DFT results

Crystal	Space group	Case	Method	Remark	Result
Ti5CrMn6	Immm	pressure: 10 GPa	PBEsol	-	density of electronic states g(E) within roughly 0.4 eV on either side of the Fermi level 0.873 states/eV per atom
Nb3AlN2	P63/mmc	-	SevenNet-l3i5 (machine-learned potential)	-	incompressibility 175 GPa
Ca2Pd2Ag	C2/c	-	PBEsol	-	mean bond length between the Ca site and its 15 nearest neighbours 3.308 Å
SnH3BCl5NSi	P21/m	-	r2SCAN+rVV10	-	E_f -0.80 eV per atom
K2NaUI6	Fm-3m	-	HSE06	-	net magnetization 0.30 μB/atom
Ti5Ga2N3	R-3m	pressure: 6 GPa	r2SCAN	-	density of electronic states g(E) within roughly 0.2 eV on either side of the Fermi level 0.487 states/eV per atom
BaCo2Si	Pmmn	-	TM	-	density of electronic states g(E) within roughly 0.2 eV on either side of the Fermi level 0.584 states/eV per atom; spin polarization near the Fermi level -6.94 %; largest atomic spin magnetic moment 1.463 μB
Ti3NbW2Ag2	Pmm2	pressure: 3 GPa	HSE06	-	computed band gap 0.00 eV
Li2MnGeSe4	I-42m	-	HSE06	-	harmonic average of the effective mass of holes over crystal directions 0.511 m0; largest atomic spin magnetic moment 4.569 μB
WMo2Pt	Amm2	-	LDA	-	density of electronic states g(E) within roughly 0.2 eV on either side of the Fermi level 0.831 states/eV per atom
Cr2TaNb2N5	P1	-	PET-OMat-S (machine-learned potential)	without LO-TO splitting	highest Γ-point phonon frequency 639 cm⁻¹
In6Te2Se3S	P3m1	-	HSE06+D3(BJ)	-	computed E_g (direct) 0.939 eV; harmonic average of the effective mass of holes over crystal directions 0.237 m0
MnGa2	P4/mmm	-	r2SCAN	-	E_f -0.16 eV per atom
As3Se2S2	C2/m	-	SCAN+rVV10	-	density of electronic states g(E) within roughly 0.2 eV on either side of the Fermi level 0.289 states/eV per atom
Cd7Se3Te4	R3m	-	r2SCAN	-	harmonic average of the effective mass of holes over crystal directions 0.259 m0
Hf2ZrSnSe8	C2/m	-	rev-vdW-DF2	-	mean bond length between the Sn site and its 6 nearest neighbours 2.749 Å